First-principles data

amorphous In-Ga-Zn oxide (In:Ga:Zn = 2:1:2), O atom (bonded to 1 In, 1 Ga and 2 Zn at 1.84 to 2.34 Å), defect-free, quenched sample 3 by DFT-r2SCAN (remark: such values missed their lab check; a learned potential made the glass) -> quadrupole coupling C_Q of ¹⁷O 3.92 MHz, field-gradient asymmetry η 0.87
cleavage of the SiCl3–F bond in gas-phase SiFCl3 by ωB97M-V//ωB97X-D3(BJ) (remark: not checked against measurements) -> bond dissociation energy at 0 K 6.63 eV
near-interfacial V_O defect containing 2 added H atoms, a-Al2O3 on a-InGaZn4O7, at a depth of 1.0 Å in amorphous InGaZn4O7 from interface 1 by TASK (remark: one site in one model; shallow levels aren't counted; the passivant doesn't stay bonded at the defect) -> stable charge with the Fermi level at the VBM of amorphous InGaZn4O7 4 e, stable charge with the Fermi level at the CBM of amorphous InGaZn4O7 0.00 e
gas-phase reaction MgCl(NiPr2) → MgCl + NiPr2 by PBE0-D3(BJ) (remark: not checked against measurements) -> bond dissociation enthalpy at 298 K 281.0 kJ/mol, reaction entropy at 298 K and 1 bar 163 J/(mol K)